Calculations on ordered Mg₀.₅Cd₀.₅Se (space group R3m) with DFT-r2SCAN yield a formation energy of -1.1 eV/atom.
Calculations on In₂RbSe₄Tl (space group P6̄m2) with WC yield a calculated minimum direct band gap of 0.914 eV.
With DFT (LDA), we obtain for Cs₂GeP₂ (space group Ibam) a mean atomic volume of 32 Å³ per atom.
With HISS, we obtain for Cd₃S₂Te₄Zn₃ (space group P3m1) a calculated band gap of 1.3 eV.
Calculations on InPd₃ (space group Immm) with DFT-HSE06 yield a mean atomic volume of 16 Å³ per atom.
With DFT-HSE06, we obtain for In2Ga3P2As3 (space group Imm2) (-2% biaxial strain in the (001) plane) a calculated band gap of 1.2 eV.
Calculations on CuGaRh₂ (space group Fm3̄m) (using the Rh₂CuSn cell parameters) with DFT-PBEsol yield a bulk resistivity at room temperature of 12 μΩ·cm.
Calculations on AgHSe (space group Aem2) with HSE06+D3(BJ) (remark: doubtful: it relaxed to a cell whose proportions differ from the given one's by over 8%) yield a formation energy of 0.0 eV/atom.